Ti4W2NbMoSi8 (Amm2, No. 38); LAK (remark: doubtful: it includes the strain energy of another functional's geometry); energy of mixing from Ti2WMoSi4 and Ti2WNbSi4 in the Pmm2 structure: -0.267 meV/atom